DFT results

Within r²SCAN on HSE06 geometries, substitutional Ca on the In site (Ca$_{In}$) in c-In$_{2}$O$_{3}$ (charge +1, spin 1, on the In site with 6 O at a mean 2.18 Å, about Ci symmetry, nucleus: In with 6 O at 2.12 to 2.32 Å, 4.81 Å from the atom with the most spin, mean of 2 alike) (remark: a lower, rearranged state exists) is found to have a ¹¹⁵In nuclear quadrupole coupling constant of -88.2 MHz and a spin density integrated over the atom's Voronoi cell of 0.000 electrons. Zn on the Ga site (Zn$_{Ga}$) in InGaZnO$_{4}$ (P2/m) (Ga and Zn ordered in rows, charge +1, spin 1, about Cs symmetry, nucleus: In with 6 O at 2.14 to 2.24 Å, 3.28 Å from the atom with the most spin, mean of 2 alike) was studied in r²SCAN on HSE06 geometries (remark: a mean over unlike nuclei or directions), where its ¹¹⁵In nuclear quadrupole coupling constant equals 144 MHz and its spin density integrated over the atom's Voronoi cell equals -0.002 electrons.